Computed values

| compound | symmetry | system | method | typical distance from Rh to the nearest Rh [Å] | typical distance from Rh to the nearest Ni [Å] | typical distance from Rh to the nearest Al [Å] | typical distance from Ni to the nearest Ni [Å] | typical distance from Ni to the nearest Al [Å] | typical distance from Al to the nearest Al [Å] |
|---|---|---|---|---|---|---|---|---|---|
| cubic nickel monoaluminide | Pm$\bar{3}$m, #221 | random substitution of nickel by rhodium, concentration 24% on the nickel sublattice, 11.8 per 100 sites overall | DFT-PBEsol | 2.91 | 2.86 | 2.52 | 2.87 | 2.47 | 2.83 |